First-principles data

Formula	Method	Remark	Zero-point energy correction to the permeation barrier from the adsorption site [eV]
one Cl atom on free-standing graphene with a divacancy whose 4 rim atoms are replaced by N and O in turn	r²SCAN+rVV10	bonds of the sheet break open; the atom probably desorbs more easily than it passes	0.01
one Se atom on free-standing pristine monolayer 1H-MoS2	r²SCAN+rVV10	bonds of the sheet break open; the guest pulls one of the sheet's atoms from its place; the atom probably desorbs more easily than it passes	0.02